crystal & space group & case & functional & result \\
\hline
tetragonal Cu$_8$Ge & No. 139 & 20 GPa & PBEsol & density of states within about 0.2 eV of the Fermi energy 0.273 states/eV per atom \\
rhombohedral Fe$_3$AlN$_4$ & No. 160 & - & PBEsol & density of states within about 0.2 eV of the Fermi energy 0.691 states/eV per atom; spin polarization near the Fermi level -3.98 %; highest spin moment of any atom 0.129 μ_B \\
trigonal Ta$_2$SnS$_4$Te$_2$ & No. 156 & - & GAM & density of states within about 0.2 eV of the Fermi energy 0.643 states/eV per atom \\
orthorhombic Mg$_5$Zn & No. 38 & (100) in-plane biaxial strain of +3%, no out-of-plane cell relaxation & HISS & density of states within about 0.2 eV of the Fermi energy 0.316 states/eV per atom; total energy per atom referenced to zero strain 11.20 meV/atom; avg. in-plane stress (+ = tension) 2.566 GPa \\
WPdNi2Ge2 & P4mm & +2.25% shear strain between [110] and [001] & r²SCAN & density of states within about 0.2 eV of the Fermi energy 0.750 states/eV per atom; total energy per atom referenced to zero strain 1.148 meV/atom; tangential stress 1.211 GPa \\
rhombohedral Sc$_4$AgNi$_2$Hg & No. 166 & - & BLYP & density of states within about 0.2 eV of the Fermi energy 0.793 states/eV per atom \\
tetragonal Sr$_2$RuPbO$_6$ & No. 123 & - & LDA & density of states within about 0.2 eV of the Fermi energy 0.354 states/eV per atom; spin polarization near the Fermi level -66.10 %; highest spin moment of any atom 1.200 μ_B \\
cubic TaCoCu$_4$ & No. 216 & - & SCAN+rVV10 & density of states within about 0.2 eV of the Fermi energy 0.369 states/eV per atom \\